NiRuRh (space group Imm2, no. 44)
functional: r²SCAN
absorption cross section per particle volume (C_abs/V) for a small sphere immersed in water, 400 to 700 nm: 6.6 μm²/μm³
absorption cross section per particle volume (C_abs/V) for a small sphere immersed in water, 700 to 1350 nm: 1.5 μm²/μm³